{"formula": "NNbTa", "sg": "P3̄m1", "case": "Zr(Nb), 1 out of 8", "xc": "DFT-LDA", "density of states within about 0.4 eV of the Fermi energy [states/eV per atom]": 0.431}
{"formula": "Pd2Sn3", "sg": "P63/mmc", "case": "In substituting for Pd, 1 in 12", "xc": "GGA-PBEsol", "density of states within about 0.4 eV of the Fermi energy [states/eV per atom]": 0.382}
{"formula": "Pt5Se8Te2", "sg": "P-1", "xc": "rev-vdW-DF2", "density of states within about 0.4 eV of the Fermi energy [states/eV per atom]": 0.303}
{"formula": "AlGaTa₁₆", "sg": "C2/m", "xc": "r2SCAN meta-GGA", "density of states within about 0.4 eV of the Fermi energy [states/eV per atom]": 0.887}
{"formula": "HfN₂Zr", "sg": "P6̄m2", "case": "Ta(Zr), 1 out of 9", "xc": "DFT-LDA", "density of states within about 0.4 eV of the Fermi energy [states/eV per atom]": 0.264}
{"formula": "C₃Hf₂Mo₂Si", "sg": "P3m1", "case": "P(C) (site 1 of 6), P doping level: 16.7%", "xc": "LAK", "density of states within about 0.4 eV of the Fermi energy [states/eV per atom]": 0.413}
{"formula": "Ag₂Al₃Ca₂", "sg": "C2/m", "case": "Pd(Ag), 1 out of 12", "xc": "MS1", "density of states within about 0.4 eV of the Fermi energy [states/eV per atom]": 0.455}
{"formula": "Ba3ScFe2O9", "sg": "P-3m1", "xc": "OFR2", "density of states within about 0.4 eV of the Fermi energy [states/eV per atom]": 0.241, "spin polarization P close to the Fermi level [%]": 17.64, "max. atomic spin moment m_s [Bohr magnetons]": 2.758}
{"formula": "AuNb₆Ni", "sg": "Pm3̄", "case": "Co(Ni), 1 out of 4", "xc": "r2SCAN meta-GGA", "density of states within about 0.4 eV of the Fermi energy [states/eV per atom]": 1.119}
{"formula": "Sc4Co3Ga", "sg": "P4/mmm", "case": "Pb substituting for Ga, 1 in 4", "xc": "GGA-PBEsol", "density of states within about 0.4 eV of the Fermi energy [states/eV per atom]": 0.563, "spin polarization P close to the Fermi level [%]": 9.44, "net spin magnetic moment per cell [Bohr magnetons]": 3.383, "max. atomic spin moment m_s [Bohr magnetons]": 0.514}
{"formula": "AgIn₃Ti₄", "sg": "Fmmm", "xc": "r²SCAN+SOC", "density of states within about 0.4 eV of the Fermi energy [states/eV per atom]": 0.954}
{"formula": "LaO₄Pd₂", "sg": "I4₁/a", "xc": "GGA-PBEsol", "density of states within about 0.4 eV of the Fermi energy [states/eV per atom]": 0.536}
{"formula": "Ca2Cu3Ge", "sg": "P63/mmc", "case": "neutral Ge vacancy, 36-atom cell", "xc": "GGA-PBEsol", "density of states within about 0.4 eV of the Fermi energy [states/eV per atom]": 0.432}
{"formula": "B₃NbSc", "sg": "Cmcm", "case": "neutral Bᵢ, 50-atom supercell", "xc": "r²SCAN+SOC", "density of states within about 0.4 eV of the Fermi energy [states/eV per atom]": 0.266}
{"formula": "CaAs", "sg": "P-62m", "xc": "GGA-PBEsol", "density of states within about 0.4 eV of the Fermi energy [states/eV per atom]": 0.143}
{"formula": "Hf₂Ni₂Pd₂Sb₄Ti", "sg": "P1", "case": "Cu(Ni) (site 1 of 2), 1 out of 6", "xc": "GGA-PBEsol", "density of states within about 0.4 eV of the Fermi energy [states/eV per atom]": 0.437}